H2 adsorbed on Ir(111) precovered with 7.8 Cl per nm², 1.03 nm² cell | rev-vdW-DF2 (remark: this method missed its lab check on clean surfaces; the search may have missed a lower arrangement of the layer; it binds differently on the clean surface) | change in adsorption energy from the clean surface (positive if weaker) -0.16 eV
α-cristobalite SiO2(101) with a single-silanol density of 4.9 nm⁻², band of the O-H stretch of OH bonded to C and Hf (one mode per cell) at the reacting site after the step O-HfCl3* + glycol → O-HfCl2(OCH2CH2OH)* + HCl (earlier: HfCl4 binds at O-H and loses Cl as HCl), computational cell 1.6 nm² in area | r2SCAN+rVV10 (remark: such values missed their lab check in r2SCAN+rVV10; the product may have lower forms) | harmonic wavenumber 3769 cm-1 | anharmonic wavenumber (Morse estimate) 3581 cm-1 | harmonic wavenumber with D in place of H 2745 cm-1
substrate-free ZrO2 film with a thickness of 6 cation layers, cut parallel to the (001) plane of the polar Pca21 crystal, polar axis c, with 1 × (O²⁻ added on the positive face and O²⁻ taken off on the negative face) per 27 Å² cell, faces named by its polarization as cut | PBEsol on r2SCAN+rVV10 geometries (remark: not checked against measurements; the film left that phase as it relaxed, and what it became depends on the search; rough, as the bare film leaves this phase) | energy change from the bare film (per pair of charges put on the faces, negative if favorable) 0.000 eV
rock salt magnesium oxide, cadmium on the magnesium site, total magnetic moment 1 μB for q = +1 and 0 μB for q = 0 | HSE06 hybrid DFT (remark: such barriers missed their lab check, and real ones can be far lower) | classical capture barrier from the configuration-coordinate curves (hole capture at charge 0) 0.08 eV
polar orthorhombic (Pca21) ZrO2 with Eu on 6.25% of the cation sites and compensating vacancies on 1.56% of the O sites, stress-free, one quasi-random Zr30Eu2O63 cell | DFT (PBEsol) | mean static permittivity (at fixed strain) 28.1 | static permittivity along the long axis a (at fixed strain) 22.6 | static permittivity along b (at fixed strain) 29.0 | static permittivity along the polar axis c (at fixed strain) 32.8
triclinic ordered GeSe0.75S0.25 (space group P-1, triclinic), interstitial palladium, alloy with an ordered atomic arrangement | r2SCAN+rVV10 | distance from the Pd atom to its nearest neighbour, S (charge +2) 2.37 Å | distance from the Pd atom to its nearest neighbour, S (charge 0) 2.31 Å
Si on Ga's site near the interface of amorphous SiO2 on β-Ga2O3(-201), 2.5 Å into the β-Ga2O3 from interface 1 | TASK (remark: one site in one model; shallow levels aren't counted) | stable charge across the gap of β-Ga2O3 1 e
aqueous cleavage of the Si-O bond of SiF-O at a bridgehead of the cage Si(OSiH2O)3SiH (a cluster model of SiO2) by H3PO4, extra explicit waters: 3, etchant: 1 M, mechanism: associative | B3LYP-D4/C-PCM (remark: this method missed its lab check) | Gibbs energy rise at 25 °C (between the two points that set ωB97M-V's barrier) 52.2 kJ/mol
tetragonal ordered Ga0.5Al0.5Sb (space group P-4m2, tetragonal), palladium on the aluminum site, alloy with an ordered atomic arrangement | DD-RSH-CAM (remark: spin-orbit coupling matters here, and is left out; may be too deep; less sure for a partly filled d or f shell) | transition level above valence band (0/-1) 0.51 eV | transition level below conduction band (0/-1) 0.65 eV | transition level above valence band (-1/-2) 0.86 eV | transition level below conduction band (-1/-2) 0.30 eV
reaction SiHCl3* → SiCl3* + H* on Si-terminated IrSi(011) (axes b < a < c) precovered with 3.8 PF3 per nm², slab area 1.57 × 10⁻¹⁴ cm² per cell | optB88-vdW//rev-vdW-DF2 (remark: the same calculation in rev-vdW-DF2 missed its lab check on clean surfaces' barriers) | activation barrier from the adsorbed reactant 0.41 eV | energy of the transition state relative to the gas-phase reactant -0.10 eV | energy of the transition state less that on the clean surface, both relative to the gas 0.36 eV
HF2⁻-induced Ge–Ge cleavage of GeH2(GeH3)-GeH3 in water (cluster model for Ge), 4 extra explicit H2O, [etchant] = 1 M, direct route, no adduct | ωB97M-V/C-PCM//B3LYP-D4 (remark: this method missed its lab check; the vibrations don't confirm a saddle) | Gibbs energy of the second transition state relative to the separated reactants (H transfer, 25 °C) 144.0 kJ/mol
P on the Ru site at the coincidence interface between RuAl(110) and Si-terminated 3C-SiC(111), solute occupying the most compressed Ru site, one per 1.64 nm², surface cells matched 13:20, rotated by 16.1°, SiC strained 0.8% and -1.3% | r2SCAN meta-GGA (remark: not checked against measurements; an idealized interface, with no sites tried inside the SiC; the host has moments that may be an artifact) | segregation energy from a substitutional site in bulk RuAl (negative if bound) 0.03 eV
atomic H adsorbed on Ni-terminated δ-Ni2Si(100) (axes b < a < c) precovered with 15.3 Si per nm², slab area 1.05 × 10⁻¹⁴ cm² per cell | rev-vdW-DF2 (remark: this method missed its lab check on clean surfaces) | formation energy (against H2(g)) -0.37 eV | change in adsorption energy from the clean surface (positive if weaker) -0.10 eV
OH-functionalized amorphous InGaZnO4 (6.9 groups/nm²), reaction O-H* + In(NMe2)3 → O-In(NMe2)2* + HNMe2 (first ligand exchange), simulation box cross-sectional area: 1.16 nm2 | r2SCAN+rVV10 (remark: this method missed its lab check on barriers; a barrierless path may exist; a higher saddle may lie on the way; a lower path may exist; one patch of a glass that a learned potential made) | activation barrier (from the adsorbed state) 0.74 eV | transition-state energy (relative to the separated reactants) -2.74 eV | reverse barrier (from the adsorbed products) 0.16 eV
pristine gold (111) substrate, adsorbed product of the step TiCl4 → TiCl3* + Cl*, θ = 0.86 nm⁻² | r2SCAN on r2SCAN+rVV10 geometries (remark: the real surface's full reconstruction is left out; the product may have lower forms) | work function with the adsorbate 5.56 eV
reaction CCHCHCHC* → CCHCHCC* + H* on Al-terminated D023-ZrAl3(110) | harmonic transition-state theory on RPBE//rev-vdW-DF2 | log10 of the forward rate constant in s⁻¹ (200 °C) 1.9 | log10 of the forward rate constant in s⁻¹ (300 °C) 3.8 | log10 of the forward rate constant in s⁻¹ (400 °C) 5.2 | log10 of the backward rate constant in s⁻¹ (300 °C, per site at unit coverages) 5.2
amorphous ternary oxide containing gallium and zinc in a mole ratio of 1 to 2, O atom (neighbours Ga at 1.86 Å (which has 4 O), Zn at 2.02 Å (3 O), Zn at 2.03 Å (5 O), Zn at 2.15 Å (4 O); 2.67 Å from the defect) at an O vacancy (charge 0; the missing O was bonded to 1 Ga and 3 Zn; nearest metals Zn at 1.5 Å, Ga at 1.7 Å, Zn at 2.2 Å, Zn at 2.2 Å and Zn at 3.3 Å) | r2SCAN ΔSCF (remark: not checked against measurements; a learned potential made the glass) | core-level O 1s binding-energy shift (relative to its element's mean in the defect-free film) -0.34 eV
amorphous-phase Sc2O3, reaction Sc-O + HF → Sc-F + H-O of one molecule with one Sc-O bond, 2.11 Å bond (low-product choice), Sc attacked with 6 O neighbours, leaving O with 4 Sc neighbours at 101°, 104° and 113° to the bond | r2SCAN+rVV10 (remark: this method missed its lab check on reaction energies; a learned potential made the glass; other bonds change too; the search is unsure in glasses with a metal; the molecule falls apart with no barrier; the attacked bond doesn't fully break) | free energy of reaction (each gas at 1 bar, 25 °C) -1.48 eV | free energy of reaction (each gas at 1 bar, 400 °C) -0.91 eV | free energy of reaction (each gas at 1 bar, 900 °C) -0.17 eV
amorphous In-Zn oxide (In:Zn = 1:5), Zn atom (bonded to 4 O; 3.57 Å from the defect) at an O vacancy (charge 0; the missing O was bonded to 4 Zn; nearest metals Zn at 1.7 Å, Zn at 1.8 Å, Zn at 1.9 Å, Zn at 2.1 Å and Zn at 3.2 Å) | HSE06 on r2SCAN geometries (remark: such values missed their lab check; a learned potential made the glass; it may ionize in a larger cell) | quadrupole coupling C_Q of ⁶⁷Zn -21.1 MHz
an extra Ir atom in amorphous GeO2, Fermi level at mid-gap | r2SCAN meta-GGA (remark: not checked against measurements; a learned potential made the glass) | most stable charge state 1 e
substitutional Ni impurity at a lattice site 0.7 Å beneath the (111) surface of Mo | rev-vdW-DF2 (remark: this method missed its lab check on pure metals) | substitution energy (Ni taken from ferromagnetic solid Ni, Mo returned to solid Mo) -0.05 eV | segregation energy (from the like site 5.2 Å deep, negative if this site is favored) -1.05 eV
HfF4(100), reaction Hf(NH2)* + 3 F* → Hf vacancy + HfF3(NH2)(g) at a top Hf atom (originally bonded to 6 F), periodic surface cell, 1.52 nm² in area | rev-vdW-DF2//r2SCAN+rVV10 (remark: not checked against measurements) | desorption energy of the etch product 3.13 eV
β-Si3N4(0001) with 6.0 NH2 and 6.0 NH per nm², reaction Ga-N-H* + Ti(NMe2)4 → Ga-N-Ti(NMe2)3* + HNMe2 (next cycle's ligand exchange; following N-H* + GaMe3 → N-GaMe2* + CH4 and then N-GaMe2* + NH3 → N-GaMe(NH2)* + CH4 and then N-GaMe(NH2)* + NH3 → N-Ga(NH2)2* + CH4; the grafted Ga is bonded to one N and one NH2 of the surface), 1.50 nm² cell | r2SCAN+rVV10 | zero-point correction to the activation barrier (from the adsorbed state) -0.13 eV | zero-point correction to the transition-state energy (relative to the separated reactants) -0.08 eV | zero-point correction to the adsorption energy before reaction 0.05 eV | zero-point correction to the reaction energy (from the separated reactants to the separated products) 0.02 eV
amorphous ternary oxide containing indium and zinc in a mole ratio of 2 to 1, Zn atom (bonded to 4 O; to 5 O without the defect; 2.96 Å from the defect) at interstitial H (charge -1; as H on metal; nearest metals In at 2.0 Å, In at 2.1 Å, In at 2.8 Å, In at 3.0 Å and Zn at 3.0 Å) | HSE06 on r2SCAN geometries (remark: such values missed their lab check; a learned potential made the glass; usually not the lowest form at this charge; includes a lasting rearrangement of the glass) | quadrupole coupling C_Q of ⁶⁷Zn -38.3 MHz
As vacancy near the Al2O3/In-terminated InAs(001) interface, interface 1 (Al2O3 on the upper cation-terminated (001) face of InAs), 2.0 Å into InAs, bonded to 4 In | r2SCAN meta-GGA (remark: one site in one model; includes a wider rearrangement of the stack; the defect moves or rebonds away from this site; a charge may be bound only by the small cell; the same calculation in HSE06 missed its lab check) | effective correlation energy U (charge -1) 0.85 eV
Ia-3 phase of In2O3 with manganese incorporated at 3.12% of its indium sites (9.5×10²⁰ dopants per cm³), periodic array of neutral dopants, site beside 6 O, at the undoped r2SCAN lattice, site symmetry 2 | r2SCAN meta-GGA (remark: not checked against measurements; another form is close in energy, and other methods may prefer it) | mean linear lattice strain if the cell were freed -0.187 % | linear lattice strain per dopant density -1.96 Å³ | computed change in the band gap from the dopants' lattice strain alone 0.032 eV
a 2-atom Bi cluster on Si(111), with one CH3 on each top Si atom, unreacted with the surface | DFT (PBEsol) (remark: the same calculation in r2SCAN+rVV10 missed its lab check) | energy of the heaped or upright form less the flat-lying form 0.01 eV
amorphous In-Ga-Zn-O (In:Ga:Zn = 1:1:2), O atom (bonded to 2 In and 1 Zn; 3.20 Å from the defect) at an O vacancy with one H 2.4 Å away (charge -1; as H on metal; the missing O was bonded to 1 In, 1 Ga and 2 Zn; the metals nearest to the vacant site are Zn at 1.5 Å, Zn at 1.6 Å, In at 2.0 Å, Ga at 3.0 Å and Ga at 3.6 Å) | HSE06 on r2SCAN geometries (remark: such values missed their lab check; a learned potential made the glass; it may ionize in a larger cell; metals trap two of the electrons, and in HSE06 such forms are almost never as stable as charge +1; includes a lasting rearrangement of the glass) | quadrupole coupling C_Q of ¹⁷O 6.82 MHz
cubic SrTiO3 (Pm-3m) with a 12.5% Ta fraction on the Ti sublattice (2.1×10²¹ cm⁻³), periodically repeated neutral dopants, lattice constants fixed at the undoped r2SCAN values, no SOC | r2SCAN meta-GGA (remark: not checked against measurements; forms that distort the whole host were lower) | number of free electrons per dopant 1
ordered Hf0.5Zr0.5O2 (space group Pc, monoclinic), interstitial nitrogen, net spin moment: 0 μB for charge +5, 1 μB for charge +4, metastable defect configuration for charge +4 | HSE06 hybrid DFT (remark: one charge is never the lowest (negative U); an unsure charge correction; the carrier changes its orbital on the way; one vibration describes it poorly; a lower structure may be missing; the host also self-traps holes; such barriers missed their lab check, and real ones can be far lower) | classical capture barrier from the configuration-coordinate curves (hole capture at charge +4) 0.25 eV
(Bi, Ta) co-doped anatase TiO2 (1 Bi_Ti + 1 Ta_Ti in 16 f.u.), lowest-energy config. found, stress σ = 0, s.g. P1, ideal anatase axes a ≤ b | DFT (PBEsol) (remark: not checked against measurements) | lattice constant a 3.779 Å | lattice constant b 3.809 Å | lattice constant c 9.915 Å | volume per formula unit 35.69 Å³ | largest deviation of a cell angle from 90° 0.2 degrees
amorphous In-Ga-Zn-O (In:Ga:Zn = 2:1:2), In atom (bonded to 5 O; 3.29 Å from the defect) at an O vacancy holding two H (charge +2; as one H on metal and a hydroxyl; the missing O was bonded to 1 In, 1 Ga and 1 Zn; nearest metals Ga at 1.7 Å, In at 2.3 Å, Zn at 2.4 Å, In at 3.3 Å and Zn at 3.4 Å) | r2SCAN meta-GGA (remark: such values missed their lab check, which had only other elements; a learned potential made the glass) | quadrupole coupling C_Q of ¹¹⁵In 101 MHz | field-gradient asymmetry η 0.87